Calculated properties

r2SCAN meta-GGA gives AgLi2P4O12 (P-1, No. 2) a conduction-band density-of-states effective mass of 17 m₀, a Nc at 300 K of 1.7e+21 per cm³, a ΔE to next CB (same spin) of 3.89 eV, an effective hole mass of 42 m₀, a valence band DOS mass of 14 m₀ and a VB effective density of states at 300 K of 1.3e+21 per cm³.

r2SCAN meta-GGA gives MgSbAsO6 (P-31c) a conduction-band density-of-states effective mass of 0.36 m₀, a Nc at 300 K of 5.4e+18 per cm³, a gap to the next-higher conduction band of 1.30 eV, an effective hole mass of 5.2 m₀, a valence band DOS mass of 14 m₀ and a VB effective density of states at 300 K of 1.3e+21 per cm³.

r2SCAN meta-GGA gives Ag3F8 (P2_1/c, No. 14) a conduction-band density-of-states effective mass of 9.8 m₀, a Nc at 300 K of 7.7e+20 per cm³, a ΔE to next CB (same spin) of 0.00 eV, an effective hole mass of 22 m₀, a valence band DOS mass of 15 m₀ and a VB effective density of states at 300 K of 1.4e+21 per cm³.

r²SCAN+rVV10 gives Ba6N3H2I (P-3m1, No. 164) a conduction-band density-of-states effective mass of 1.8 m₀, a Nc at 300 K of 6e+19 per cm³, a gap to the next-higher conduction band of 0.03 eV, an effective hole mass of 1.8 m₀, a valence band DOS mass of 5.2 m₀ and a VB effective density of states at 300 K of 3e+20 per cm³.

r²SCAN+rVV10 gives SrCaCdP2 (Cmc21) a conduction-band density-of-states effective mass of 0.57 m₀, a Nc at 300 K of 1.1e+19 per cm³, a gap to the next-higher conduction band of 0.65 eV, an effective hole mass of 0.56 m₀, a valence band DOS mass of 0.76 m₀ and a VB effective density of states at 300 K of 1.7e+19 per cm³.

r2SCAN meta-GGA gives Mg2SrH6 (P4/mmm, No. 123) a conduction-band density-of-states effective mass of 0.79 m₀, a Nc at 300 K of 1.8e+19 per cm³, a gap to the next-higher conduction band of 1.84 eV, an effective hole mass of 0.68 m₀, a valence band DOS mass of 1.1 m₀ and a VB effective density of states at 300 K of 3e+19 per cm³.

r²SCAN+rVV10 gives Ba2OSe (Pnma, No. 62) a conduction-band density-of-states effective mass of 0.46 m₀, a Nc at 300 K of 7.9e+18 per cm³, a gap to the next-higher conduction band of 0.24 eV, an effective hole mass of 2.7 m₀, a valence band DOS mass of 3.5 m₀ and a VB effective density of states at 300 K of 1.6e+20 per cm³.

r²SCAN+U+rVV10 gives W2K4OCl10 (I4/mmm, No. 139) a conduction-band density-of-states effective mass of 8.7 m₀, a Nc at 300 K of 6.4e+20 per cm³, a ΔE to next CB (same spin) of 0.00 eV, an effective hole mass of 1.4 m₀, a valence band DOS mass of 2.7 m₀ and a VB effective density of states at 300 K of 1.1e+20 per cm³.

r2SCAN meta-GGA predicts that Sn2Sr3 (P4_32_12, No. 96) has a conduction-band density-of-states effective mass of 1.2 m₀, a Nc at 300 K of 3.3e+19 per cm³, a gap to the next-higher conduction band of 0.19 eV, an effective hole mass of 1.2 m₀, a valence band DOS mass of 3.3 m₀ and a VB effective density of states at 300 K of 1.5e+20 per cm³.

r²SCAN+rVV10 predicts that C15H17ClN2O (P-1, No. 2) has a conduction-band density-of-states effective mass of 10 m₀, a Nc at 300 K of 8.4e+20 per cm³, a gap to the next-higher conduction band of 0.04 eV, an effective hole mass of 4.2 m₀, a valence band DOS mass of 5.0 m₀ and a VB effective density of states at 300 K of 2.8e+20 per cm³.

r2SCAN meta-GGA predicts that Li8N2Po (I4_1md, No. 109) has a conduction-band density-of-states effective mass of 0.27 m₀, a Nc at 300 K of 3.5e+18 per cm³, a gap to the next-higher conduction band of 0.97 eV, an effective hole mass of 1.9 m₀, a valence band DOS mass of 3.0 m₀ and a VB effective density of states at 300 K of 1.3e+20 per cm³.

r²SCAN+rVV10 predicts that Be2YRbBr8 (R-3, No. 148) has a conduction-band density-of-states effective mass of 8.4 m₀, a Nc at 300 K of 6.1e+20 per cm³, a gap to the next-higher conduction band of 0.00 eV, an effective hole mass of 4.7 m₀, a valence band DOS mass of 8.2 m₀ and a VB effective density of states at 300 K of 5.9e+20 per cm³.

r2SCAN meta-GGA gives CuNa5F8 (Cmmm, No. 65) a conduction-band density-of-states effective mass of 12 m₀, a Nc at 300 K of 1e+21 per cm³, a ΔE to next CB (same spin) of 0.11 eV, an E_CBM(opposite spin) − E_CBM of 4.81 eV, a valence band DOS mass of 15 m₀ and a VB effective density of states at 300 K of 1.4e+21 per cm³.

r2SCAN meta-GGA predicts that Li6Ge2O7 (P2_1/c, No. 14) has a conduction-band density-of-states effective mass of 0.56 m₀, a Nc at 300 K of 1.1e+19 per cm³, a gap to the next-higher conduction band of 0.51 eV, an effective hole mass of 7.6 m₀, a valence band DOS mass of 7.0 m₀ and a VB effective density of states at 300 K of 4.6e+20 per cm³.

r2SCAN meta-GGA predicts that NpTeO6 (R-3, No. 148) has a conduction-band density-of-states effective mass of 1.7 m₀, a Nc at 300 K of 5.5e+19 per cm³, a ΔE to next CB (same spin) of 0.55 eV, a valence band DOS mass of 33 m₀, a VB effective density of states at 300 K of 4.7e+21 per cm³ and an E(VB) − E(VB−1) in the spin channel of the valence-band maximum of 0.16 eV.

r2SCAN meta-GGA predicts that TcNa4O5 (P-1, No. 2) has a conduction-band density-of-states effective mass of 12 m₀, a Nc at 300 K of 1.1e+21 per cm³, a ΔE to next CB (same spin) of 0.00 eV, a valence band DOS mass of 20 m₀, a VB effective density of states at 300 K of 2.3e+21 per cm³ and an E(VB) − E(VB−1) in the spin channel of the valence-band maximum of 0.00 eV.

r2SCAN meta-GGA gives pyrochlore In2Pt2O7 a conduction-band density-of-states effective mass of 1.1 m₀, a Nc at 300 K of 2.8e+19 per cm³, a gap to the next-higher conduction band of 0.00 eV, an effective hole mass of 2.9 m₀, a valence band DOS mass of 5.4 m₀ and a VB effective density of states at 300 K of 3.2e+20 per cm³.

r²SCAN+rVV10 gives C11H19NO (P2_1, No. 4) a conduction-band density-of-states effective mass of 6.4 m₀, a Nc at 300 K of 4.1e+20 per cm³, a gap to the next-higher conduction band of 0.00 eV, an effective hole mass of 3.9 m₀, a valence band DOS mass of 5.1 m₀ and a VB effective density of states at 300 K of 2.9e+20 per cm³.

r²SCAN+rVV10 predicts that Li4IBrCl2 (Pmn2_1, No. 31) has a conduction-band density-of-states effective mass of 0.44 m₀, a Nc at 300 K of 7.4e+18 per cm³, a gap to the next-higher conduction band of 1.17 eV, an effective hole mass of 1.6 m₀, a valence band DOS mass of 3.2 m₀ and a VB effective density of states at 300 K of 1.5e+20 per cm³.

r2SCAN meta-GGA predicts that InHfSbO6 (P-31c) has a conduction-band density-of-states effective mass of 0.33 m₀, a Nc at 300 K of 4.8e+18 per cm³, a gap to the next-higher conduction band of 1.35 eV, an effective hole mass of 4.6 m₀, a valence band DOS mass of 17 m₀ and a VB effective density of states at 300 K of 1.7e+21 per cm³.

r²SCAN+rVV10 gives SnMgLi2Br6 (R3, No. 146) a conduction-band density-of-states effective mass of 1.1 m₀, a Nc at 300 K of 3e+19 per cm³, a gap to the next-higher conduction band of 0.45 eV, an effective hole mass of 3.6 m₀, a valence band DOS mass of 13 m₀ and a VB effective density of states at 300 K of 1.2e+21 per cm³.

r2SCAN meta-GGA predicts that Ac2CuOsO8 (P-1) has a conduction-band density-of-states effective mass of 5.9 m₀, a Nc at 300 K of 3.6e+20 per cm³, a ΔE to next CB (same spin) of 0.05 eV, an effective hole mass of 1.7 m₀, a valence band DOS mass of 2.2 m₀ and a VB effective density of states at 300 K of 8.4e+19 per cm³.

r²SCAN+rVV10 predicts that NpI4O12 (P4_2/n, No. 86) has a conduction-band density-of-states effective mass of 12 m₀, a Nc at 300 K of 1.1e+21 per cm³, a ΔE to next CB (same spin) of 0.00 eV, an E_CBM(opposite spin) − E_CBM of 0.89 eV, an effective hole mass of 44 m₀ and a valence band DOS mass of 19 m₀.

r²SCAN+rVV10 gives Li2SrGeTe4 (I-42m) a conduction-band density-of-states effective mass of 0.30 m₀, a Nc at 300 K of 4.1e+18 per cm³, a gap to the next-higher conduction band of 2.81 eV, an effective hole mass of 0.51 m₀, a valence band DOS mass of 0.54 m₀ and a VB effective density of states at 300 K of 9.9e+18 per cm³.